Calculated properties

r2SCAN+U run on Co2FeF8 (space group Fmm2, orthorhombic) finished: C44 = 16.4 GPa, C55 = 54.5 GPa, C66 = 35.4 GPa
DFT-r2SCAN run on TaNi5 (space group Cmmm, orthorhombic) finished: C44 = 128 GPa, C55 = 132 GPa, C66 = 131 GPa
r2SCAN+rVV10 run on IrBi3 (space group Im-3, cubic) finished: C11 = 174 GPa, C12 = 47.4 GPa, C44 = 39.6 GPa
DFT-r2SCAN run on Sc3FeGe3 (space group C2/m, monoclinic) finished: C44 = 71.5 GPa, C55 = 52.7 GPa, C66 = 70.6 GPa, C15 = -3.5 GPa, C25 = 2.4 GPa, C35 = 5.5 GPa
DFT-r2SCAN run on NbVNi6 (space group Pmm2, orthorhombic) finished: C11 = 397 GPa, C12 = 141 GPa, C13 = 161 GPa, C22 = 396 GPa, C23 = 168 GPa, C33 = 375 GPa
r2SCAN+rVV10 run on CHKN4O (space group P21/c, monoclinic) finished: C44 = 14.0 GPa, C55 = 21.3 GPa, C66 = 13.2 GPa, C15 = 13.0 GPa, C25 = 6.7 GPa, C35 = 23.0 GPa
r2SCAN+U run on alluaudite-type NaMn3(HPO4)2(PO4) finished: C46 = 9.6 GPa
r2SCAN+rVV10 run on CaIn2Se4 (space group I422, tetragonal) finished: C11 = 43.9 GPa, C12 = 34.3 GPa, C13 = 17.8 GPa, C33 = 108 GPa, C44 = 16.7 GPa, C66 = 18.8 GPa
DFT-r2SCAN run on Y5Ir2In (space group I4/mcm) finished: C11 = 96.7 GPa, C12 = 64.1 GPa, C13 = 48.8 GPa, C33 = 80.2 GPa, C44 = 29.8 GPa, C66 = 28.5 GPa
r2SCAN+rVV10 run on C12H34Cl2N4O2P2Pt (space group P-1) finished: C45 = -2.1 GPa, C46 = 2.3 GPa, C56 = -0.3 GPa
DFT-r2SCAN run on YBi7Ti6O24 (space group P1) finished: C45 = -0.6 GPa, C46 = -0.1 GPa, C56 = 3.6 GPa
r2SCAN+rVV10 run on Co3RhTe8 (space group C2/m) finished: C46 = 9.7 GPa
DFT-r2SCAN run on AgV3O8 (space group P21/m, monoclinic) finished: C46 = 7.4 GPa
DFT-r2SCAN run on Sc2Ni4Pd2B (space group P4/mmm) finished: C11 = 280 GPa, C12 = 112 GPa, C13 = 125 GPa, C33 = 247 GPa, C44 = 47.0 GPa, C66 = 44.9 GPa
DFT-r2SCAN run on Mg3Pt3Al2 (space group P63/mcm, hexagonal) finished: C11 = 167 GPa, C12 = 119 GPa, C13 = 74.3 GPa, C33 = 198 GPa, C44 = 30.3 GPa
DFT-r2SCAN run on Ba7Al13 (space group P-3m1, trigonal) finished: C11 = 81.6 GPa, C12 = 19.0 GPa, C13 = 19.5 GPa, C33 = 76.2 GPa, C44 = 29.8 GPa, C14 = -3.8 GPa